formula & space group & system & theory & remark & result \\
\hline
Ca₃Ga₃Ge₂Rh & P6̄2m, #189 & (101̄0) face, 11.9 Å film & BEEF-vdW & doubtful: it includes the strain energy of another functional's geometry & surface energy 0.84 J/m² \\
Hf₃O₈Zr & I4̄2m, #121 & - & PBEsol+U & - & volume 11.0 Å³ per atom \\
zircon-type bismuth vanadate & - & Y(Bi), 1 in 6 & r²SCAN & - & lattice constant a 7.275 Å; lattice constant c 6.416 Å; mean distance from the doped site to its 8 nearest neighbours 2.394 Å; change in volume per atom -1.169 % \\
BrCl₃Cs₄ & I4/mmm, #139 & (1 0 0) face, 7.0 Å film & PBEsol+D3 & doubtful: it includes the strain energy of another functional's geometry & surface energy 0.19 J/m² \\
HfZrNb2N4 & P-6m2 & neutral N vacancy (next to 3 Nb and 3 Zr), 32-atom cell & HSE & - & density of states within about 0.4 eV of the Fermi level 0.299 states/eV per atom \\
NbRhZr₂ & P4/mmm, #123 & - & HSE & - & density of states within about 0.2 eV of the Fermi level 0.828 states/eV per atom; mean Fermi velocity 4.097 10⁵ m/s \\
Co₂Fe₃Mn₆Ni & Cm, #8 & - & MACE-MPA-0 (machine-learned potential) & - & volume 10.6 Å³ per atom \\
CuGa₃La & I4mm, #107 & - & LDA & - & formation energy -0.59 eV per atom \\
SnTi₈ & I4/mmm, #139 & Sn(Ti)× (next to 1 Sn and 11 Ti), 27-atom cell & r²SCAN & - & density of states within about 0.4 eV of the Fermi level 1.152 states/eV per atom \\
Co₃Mn₃Si₂ & R3m, #160 & - & GGA-PBEsol & - & shear modulus (Hill average) 114.4 GPa; Young's modulus (Hill average) 296.3 GPa; elastic constant C11 423.2 GPa; elastic constant C12 164.9 GPa; elastic constant C13 130.4 GPa; elastic constant C33 465.7 GPa \\
AuCu2Zn & I4/mmm & - & r²SCAN+SOC & - & formation energy -0.13 eV per atom \\
Al₄RhRu₃ & I4/mmm, #139 & Al(Ru)× (site 1 of 2), 40-atom cell & r²SCAN & - & density of states within about 0.4 eV of the Fermi level 0.474 states/eV per atom \\
Ta8V & I4/mmm & (110) surface, 13.8 Å film & r²SCAN & - & mean distance to the nearest neighbour 2.755 Å; distance between the film's outermost nuclei 11.41 Å; shortest distance between two atoms 2.651 Å \\
Fe₃IrSi₄ & R3, #146 & Ge(Si) (next to 6 Fe, 1 Ir and 6 Si), 1 in 16 & r²SCAN & doubtful: the cells may differ in a second way, such as a distortion that only some of them made, so their differences needn't come from the stated change & largest spin moment on one atom 1.592 μB \\
NbPtSi & Pnma, #62 & (1 1 0) face, 9.8 Å film & HSE & - & density of states within about 0.2 eV of the Fermi level 0.464 states/eV per atom \\
Fe₂LaSi & R3m, #160 & (112̄0) face, 3.9 Å film & mBEEF & doubtful: it includes the strain energy of another functional's geometry & surface energy 1.40 J/m² \\
CoPd₆Zn & P4/mmm, #123 & Vac(Zn)×, 32-atom cell & GGA-PBEsol & - & density of states within about 0.4 eV of the Fermi level 1.175 states/eV per atom; spin polarisation near the Fermi level -32.31 %; largest spin moment on one atom 2.096 μB \\
Cl₄ORuTl & - & S(Cl) in a sheet, 1 in 16 & HSE & doubtful & work function 6.91 eV \\
Au₈Hf₂Zn & C2/m, #12 & Au(Hf)×, 33-atom cell, from the pure elements & vdW-DF3-opt1 & doubtful: it includes the strain energy of another functional's geometry & formation energy 2.16 eV \\
Al₂GeS & I4̄2d, #122 & - & GW (G0W0 from r²SCAN) & - & theoretical band gap 1.79 eV \\
Cr₄HfTa₄Ti₃ & P2/m, #10 & - & r²SCAN+rVV10 & - & density of states within about 0.4 eV of the Fermi level 0.936 states/eV per atom \\
FeNb₂S₆ & Cm, #8 & - & PET-OMat-S+D3(BJ) (machine-learned potential) & - & formation energy -0.94 eV per atom \\
MgPSe₃ & - & freestanding sheet & GGA-PBEsol & - & electron affinity 3.92 eV \\
ZrTaSi & P4/nmm & (100) surface, 3.8 Å film & r²SCAN & - & theoretical band gap 0.00 eV \\